Computed values

Formula & Space group & System & Functional & Remark & Result \\
\hline
β-Si3N4 & P63/m & interstitial O next to interstitial O, charge -1, spin 1/2, about C1 symmetry, nucleus: N with 1 N at 1.36 Å and 2 Si at 1.73 to 1.75 Å, 1.36 Å from the atom with the most spin & DD-PBE0 on HSE06 geometries & - & ¹⁴N isotropic hyperfine coupling constant -3.17 MHz; nitrogen-14 anisotropic hyperfine parameter (A∥ − a)/2 4.85 MHz; Voronoi spin population of the atom 0.084 electrons \\
sinoite (disilicon dinitride oxide) & - & complex of a N monovacancy and a Si monovacancy, charge 0, spin 1/2, about C1 symmetry, nucleus: N with 2 Si at 1.71 to 1.72 Å, with the most spin & r2SCAN on HSE06 geometries & in a test radical the isotropic part was over 25% off the all-electron value & ¹⁴N isotropic hyperfine coupling constant 49.2 MHz; nitrogen-14 anisotropic hyperfine parameter (A∥ − a)/2 38.9 MHz \\
alpha-gallium nitride & - & complex of an Al substitutional on Ga and a Ga monovacancy, charge -1, spin 1, about C1 symmetry, nucleus: N with 3 Ga at 1.92 to 1.93 Å, with the most spin, mean of 2 alike & HSE & - & ¹⁴N isotropic hyperfine coupling constant 18.7 MHz; nitrogen-14 anisotropic hyperfine parameter (A∥ − a)/2 19.1 MHz; C$_{Q}$(¹⁴N) 4.08 MHz; η$_{Q}$ 0.02; Voronoi spin population of the atom 0.836 electrons; s contribution to the site's PAW-sphere spin magnetisation 0.024 electrons \\
h-BN & P63/mmc & vacancy of B next to interstitial H, at the measured lattice, charge 0, spin 1, about C2v symmetry, nucleus: N with 3 B at 1.44 to 1.45 Å, 2.36 Å from the atom with the most spin, mean of 2 alike, the higher in isotropic coupling's size of 2 such & HSE & - & ¹⁴N isotropic hyperfine coupling constant 6.93 MHz; nitrogen-14 anisotropic hyperfine parameter (A∥ − a)/2 1.53 MHz; Voronoi spin population of the atom 0.046 electrons; s contribution to the site's PAW-sphere spin magnetisation 0.005 electrons; atomic p spin population ρ$_{p}$ (PAW sphere) 0.036 electrons \\
zinc blende gallium arsenide & #216 & complex of a N substitutional on As and an As monovacancy, charge 0, spin 1/2, about C1 symmetry, nucleus: N with 4 Ga at 2.04 to 2.07 Å, part of the defect, 2.07 Å from the atom with the most spin & DD-PBE0 on HSE06 geometries & this charge is never the stable one & ¹⁴N isotropic hyperfine coupling constant 36.1 MHz; nitrogen-14 anisotropic hyperfine parameter (A∥ − a)/2 3.03 MHz; C$_{Q}$(¹⁴N) -0.49 MHz; Voronoi spin population of the atom 0.075 electrons \\
theta-alumina & - & N substitutional on O, charge 0, spin 1/2, on the O site with 3 Al at a mean 1.79 Å, about Cs symmetry, nucleus: N with 3 Al at 1.82 to 1.91 Å, part of the defect and with the most spin & HSE & - & ¹⁴N isotropic hyperfine coupling constant 24.0 MHz; nitrogen-14 anisotropic hyperfine parameter (A∥ − a)/2 39.8 MHz; C$_{Q}$(¹⁴N) 5.63 MHz; η$_{Q}$ 0.10; Voronoi spin population of the atom 0.853 electrons; s contribution to the site's PAW-sphere spin magnetisation 0.019 electrons \\
monoclinic zirconia & #14 & complex of a N substitutional on O and interstitial H, charge +1, spin 1/2, on the O site with 3 Zr at a mean 2.09 Å, about C1 symmetry, nucleus: N with 1 H at 1.03 Å and 3 Zr at 2.21 to 2.37 Å, part of the defect and with the most spin & r2SCAN on HSE06 geometries & this charge is never the stable one; in a test radical the isotropic part was over 25% off the all-electron value & ¹⁴N isotropic hyperfine coupling constant 46.2 MHz; nitrogen-14 anisotropic hyperfine parameter (A∥ − a)/2 37.5 MHz \\
wurtzite aluminum nitride & #186 & N monovacancy, charge 0, spin 1/2, about Cs symmetry, nucleus: N with 4 Al at 1.88 to 1.90 Å, 3.59 Å from the atom with the most spin, mean of 2 alike & HSE & - & ¹⁴N isotropic hyperfine coupling constant 9.13 MHz; nitrogen-14 anisotropic hyperfine parameter (A∥ − a)/2 1.07 MHz; C$_{Q}$(¹⁴N) 0.19 MHz; η$_{Q}$ 0.79; Voronoi spin population of the atom 0.024 electrons; s contribution to the site's PAW-sphere spin magnetisation 0.003 electrons \\
quartz (silica) & #154 & complex of a C substitutional on O and a N substitutional on O, charge 0, spin 1/2, about C1 symmetry, nucleus: N with 1 C at 1.45 Å and 2 Si at 1.75 to 1.76 Å, part of the defect, 1.45 Å from the atom with the most spin & r2SCAN on HSE06 geometries & in a test radical the isotropic part was over 25% off the all-electron value & ¹⁴N isotropic hyperfine coupling constant 11.0 MHz; nitrogen-14 anisotropic hyperfine parameter (A∥ − a)/2 9.38 MHz \\
β-Ga2O3 & C2/m & N on O's site next to N on O's site, charge +1, spin 1/2, on the O site with 3 Ga at a mean 1.87 Å and the O site with 3 Ga at a mean 1.87 Å, about C2h symmetry, nucleus: N with 1 N at 1.37 Å and 3 Ga at 1.97 to 2.30 Å, part of the defect and with the most spin, mean of 2 alike & DD-PBE0 on HSE06 geometries & this charge is never the stable one & ¹⁴N isotropic hyperfine coupling constant 16.3 MHz; nitrogen-14 anisotropic hyperfine parameter (A∥ − a)/2 20.3 MHz; C$_{Q}$(¹⁴N) -3.82 MHz; Voronoi spin population of the atom 0.386 electrons \\
InGaZnO4 & P2/m & interstitial N, Ga and Zn ordered in rows, charge +1, spin 1, about Cs symmetry, nucleus: N with 1 O at 1.24 Å and 2 In at 2.26 Å, part of the defect and with the most spin & PBEsol on HSE06 geometries & this charge is never the stable one & ¹⁴N isotropic hyperfine coupling constant 14.8 MHz; nitrogen-14 anisotropic hyperfine parameter (A∥ − a)/2 -15.2 MHz; C$_{Q}$(¹⁴N) 1.71 MHz; Voronoi spin population of the atom 1.091 electrons \\